First-principles data

compound; space group; theory; bulk modulus [GPa]
Nb5MoSn2; P-4m2; PBEsol; 187
Pt8Zn3; C2/m; PET-OMAD-S (machine-learned potential); 217
Ta3SiGe5; C2; PBEsol; 171
SrAcO2I; I4mm; MACE-MPA-0+D3(BJ) (machine-learned potential); 45
In3GaAl2As5P; Cm; PET-OMAD-S (machine-learned potential); 61
Cd4ZnSTeSe3; C2; PET-MAD-S 1.6 (machine-learned potential); 50
Sc4AlAs3Se3; Pmm2; PET-OMat-S (machine-learned potential); 30
Ag3Cu2; P4/mmm; PET-OMat-S (machine-learned potential); 102